Calculated properties

When the Mg_Sc defect in ScCu2O4 (C2/c) (substitution level 1/4) is calculated with hybrid DFT (HSE06), the total spin magnetic moment of the cell is 3 μB and the largest atomic spin magnetic moment is 0.691 μB.

When the neutral V_O defect (next to 3 Mn) in ZnMn3O7 (R-3) (44-atom supercell) is calculated with DFT (PBEsol) (remark: not the ground state), the total spin magnetic moment of the cell is 36 μB and the largest atomic spin magnetic moment is 2.558 μB.

When the Te_Ga defect (site 1 of 2) in monoclinic digallium trisulfide (Cc) (substitution level 1/24) is calculated with BEEF-vdW, the total spin magnetic moment of the cell is 0.999 μB and the largest atomic spin magnetic moment is 0.294 μB.

We ran DFT (PBEsol) on the neutral Vac_Cs defect (site 1 of 2) in Cs2NaVF6 (R-3m) (40-atom supercell) and found that its total spin magnetic moment of the cell is 7 μB and its largest atomic spin magnetic moment is 1.519 μB.

We ran DFT (PBEsol) on a neutral N vacancy (site 3 of 8) in InGa6AlN8 (P3m1) (48-atom cell) (remark: doubtful) and found that its total spin magnetic moment of the cell is 0.424 μB and its largest atomic spin magnetic moment is 0.021 μB.

When the neutral V_Ga defect (site 4 of 4) in Ga2AlP2As (Pmm2) (24-atom supercell) is calculated with rMS-RPBEl (remark: doubtful: the moment doesn't fit the electron count, so bands are partly filled on this k-mesh), the total spin magnetic moment of the cell is 1.242 μB and the largest atomic spin magnetic moment is 0.152 μB.

We ran DFT (r2SCAN) on the Rh_W defect in α-tungstia (P4/ncc) (doped with 25% rhodium) (remark: doubtful) and found that its total spin magnetic moment of the cell is 2.92 μB.

When a neutral Zn vacancy (site 1 of 3) in MgZn6O7 (Imm2) (28-atom cell) is calculated with r2SCAN+D3(BJ)-ATM, the total spin magnetic moment of the cell is 1.976 μB and the largest atomic spin magnetic moment is 0.391 μB.

When the neutral V_O defect in Cs2OsO2F4 (C2/m) (36-atom supercell) is calculated with DFT (PBEsol), the total spin magnetic moment of the cell is 2.009 μB.

We ran DFT (r2SCAN) on the neutral V_Ga defect (site 1 of 2) in ordered In0.25Ga0.5Al0.25As (Pmm2) (32-atom supercell) (remark: doubtful) and found that its total spin magnetic moment of the cell is 0.000 μB and its largest atomic spin magnetic moment is 0.000 μB.

We ran DFT (r2SCAN) on the Cr_In defect in CuInTe2 (copper indium ditelluride) (I-42d) (substitution level 1/8) and found that its total spin magnetic moment of the cell is 3.082 μB and its largest atomic spin magnetic moment is 3.727 μB.

When the S_F defect in K2TlGaF6 (R-3) (substitution level 1/18) is calculated with WC, the total spin magnetic moment of the cell is 1 μB and the largest atomic spin magnetic moment is 0.589 μB.

We ran DFT (PBEsol) on the Ni_Mo defect in tetragonal barium molybdate(VI) (substitution level 1/4) and found that its total spin magnetic moment of the cell is 4 μB and its largest atomic spin magnetic moment is 1.467 μB.

We ran r2SCAN+rVV10 on the Cr_Li defect (site 1 of 2) in hexagonal dilithium peroxide (substitution level 1/36) and found that its total spin magnetic moment of the cell is 1 μB and its largest atomic spin magnetic moment is 2.104 μB.

We ran BEEF-vdW on a neutral Ti-on-Mn antisite in TiMnO4 (P21/c) (36-atom cell) and found that its total spin magnetic moment of the cell is 3 μB and its largest atomic spin magnetic moment is 2.626 μB.

When the neutral F_i defect in KLiRhF6 (P312) (27-atom supercell) is calculated with TASK, the total spin magnetic moment of the cell is 4 μB and the largest atomic spin magnetic moment is 0.950 μB.

When Pb substituting for Y (6-fold site) in X2-Y2SiO5 (C2/c) (1 in 8) is calculated with DFT (r2SCAN), the total spin magnetic moment of the cell is 1 μB and the largest atomic spin magnetic moment is 0.270 μB.

When the Bi_Sn defect in Rb2Sn2O3 (R-3m) (doped with 25% bismuth) is calculated with DFT (r2SCAN), the total spin magnetic moment of the cell is 0.904 μB and the largest atomic spin magnetic moment is 0.165 μB.

We ran DFT (PBEsol) on the Sn_Mn defect in L12 Mn3Ge (Pm-3m) (substitution level 1/24) (remark: doubtful) and found that its total spin magnetic moment of the cell is 42.94 μB.

When the Co_Cu defect in 3R delafossite YCuO2 (substitution level 1/7) is calculated with DFT (PBEsol), the total spin magnetic moment of the cell is 2 μB and the largest atomic spin magnetic moment is 1.776 μB.

When a neutral Ge vacancy (site 7 of 8) in Ti2PtPdGe2 (Pm) (48-atom cell) is calculated with DFT (r2SCAN) (remark: doubtful), the total spin magnetic moment of the cell is 0.222 μB and the largest atomic spin magnetic moment is 0.086 μB.

When the Cr_Lu defect in M-type lutetium orthotantalate (C2/c) (substitution level 1/4) is calculated with MS-B86bl, the total spin magnetic moment of the cell is 3 μB and the largest atomic spin magnetic moment is 2.866 μB.

We ran r2SCAN+D3(BJ) on the P_O defect (site 4 of 4) in Na2MgH4S2O8 (P-1) (substitution level 1/16) and found that its total spin magnetic moment of the cell is 1 μB and its largest atomic spin magnetic moment is 0.352 μB.

We ran r2SCAN+D3(BJ) on the Sb_S defect in 1T-platinum disulphide (P-3m1) (substitution level 1/18) (remark: doubtful) and found that its total spin magnetic moment of the cell is 0.407 μB and its largest atomic spin magnetic moment is 0.051 μB.